Calculated properties

- AlGaP2 (Pmm2): PBE enthalpy of formation -0.52 eV atom⁻¹
- trigonal V2LuK3O8 (P-3m1): PBE+U enthalpy of formation -2.75 eV atom⁻¹
- orthorhombic PbGeO4 (Cmmm): SevenNet-0 (machine-learned potential) enthalpy of formation -1.16 eV atom⁻¹
- tetragonal CuMg (P4mm): r2SCAN (remark: doubtful: it includes the strain energy of another functional's geometry) enthalpy of formation -0.05 eV atom⁻¹
- orthorhombic FeLa2O4 (Cmce): PBE+U enthalpy of formation -3.13 eV atom⁻¹
- Pt6GeSi2 (P-6): PBEsol enthalpy of formation -0.58 eV atom⁻¹
- monoclinic ZnHg2Te3 (C2): r²SCAN+SOC enthalpy of formation -0.26 eV atom⁻¹
- orthorhombic ZrSiO4 (Pmma): MACE-MPA-0 (machine-learned potential) enthalpy of formation -3.05 eV atom⁻¹ [experimental value: ZrSiO4 (phase not stated): formation enthalpy = -2023.8 kJ/mol (298 K)]
- tetragonal CdCs2F2Cl2 (P4/mmm): LDA (remark: doubtful: it includes the strain energy of another functional's geometry) enthalpy of formation -2.23 eV atom⁻¹
- orthorhombic NbLaSi2 (Pmn21): PBE enthalpy of formation -0.57 eV atom⁻¹
- orthorhombic Ti2NbHfO8 (Cmmm): PBEsol enthalpy of formation -3.06 eV atom⁻¹
- tetragonal ordered Ge0.5Si0.5S2 (I-4): PET-OMat-S (machine-learned potential) enthalpy of formation -0.49 eV atom⁻¹
- rhombohedral ordered In0.5Ga0.5AlO3 (R3), ordered R3 structure with 62% unlike-atom pairs: r2SCAN enthalpy of formation -2.62 eV atom⁻¹
- tetragonal Zr2Ba3S4Te3 (I4mm): MACE-MPA-0 (machine-learned potential) enthalpy of formation -1.53 eV atom⁻¹
- 6H-GeC, P63mc symmetry prior to optimization: PBEsol+D3(BJ) enthalpy of formation 0.34 eV atom⁻¹
- trigonal MoHfN2 (P-3m1): PBE (remark: doubtful) enthalpy of formation -0.80 eV atom⁻¹
- tetragonal Zr3Sr2BaO9 (P4/mmm): MACE-MPA-0 (machine-learned potential) enthalpy of formation -3.36 eV atom⁻¹
- cubic HfO2 (Fm-3m): MS2 enthalpy of formation -3.65 eV atom⁻¹ [experimental value: HfO2 (phase not stated): formation enthalpy = -271.5 kcal/mol (298 K)]
- hexagonal MoReS4 (P-6m2): PBE+D3(BJ) enthalpy of formation -0.69 eV atom⁻¹
- rhombohedral Rh3CaSrO8 (R3m): revPBE (remark: doubtful: it includes the strain energy of another functional's geometry) enthalpy of formation -1.48 eV atom⁻¹
- orthorhombic Ni5Co3B4 (Amm2): PBE enthalpy of formation -0.23 eV atom⁻¹
- monoclinic ordered Ga0.75Al0.25P0.25As0.75 (Cm): PBE enthalpy of formation -0.40 eV atom⁻¹
- trigonal FeMoP2 (P-3m1): SevenNet-l3i5 (machine-learned potential) enthalpy of formation -0.56 eV atom⁻¹
- K2ZnSiSe4 (I-4): PET-MAD-S 1.6 (machine-learned potential) enthalpy of formation -1.05 eV atom⁻¹